First-principles data

ZrCaS₃ (R3̄), neutral V_S by r2SCAN+rVV10 with the RPA's correction -> sulfur vacancy energy E_vac with the random-phase approximation (RPA) correction 4.49 eV
CaNdTl2 (P4/mmm) by BEEF-vdW -> atomic volume 30.7 Å³ per atom
PbVNi₂(010) slab (Cmcm) by RPBE -> DFT-RPBE adsorption energy E_ads of H -0.17 eV, OH adsorption energy using the revised PBE functional of Hammer, Hansen and Nørskov 0.53 eV, H adsorption energy minus OH adsorption energy (RPBE) -0.69 eV
Tm2Ru2Sn (P4/mbm), (201) surface by r2SCAN meta-GGA (remark: on (201), next to Ru, Sn and Tm) -> r2SCAN E_act for N₂_ads dissociation 1.81 eV, kinetic barrier to dissociative adsorption of N₂ gas with the r2SCAN meta-GGA 0.36 eV, r2SCAN final-state (FS) energy of N₂ split into neighbouring adsorbates -0.07 eV, energy of the N₂ dissociation transition state with the r2SCAN functional 0.36 eV
Al₁₇CuCa₇Se₃₂ (P1) by r2SCAN meta-GGA -> total magnetic moment per atom 0.00 μB per atom
Zr₃MgC₂N₂(011̄8) slab (R3̄m) by r2SCAN meta-GGA -> E_surf 1.43 J/m2
SnFeNb(001) slab (Pnma) by r2SCAN meta-GGA -> E_vac − E_F 4.42 eV
Cs2GaAlTi2O8 (P21), (100) surface by r2SCAN meta-GGA (remark: may be polar) -> E_surf 1.29 J/m2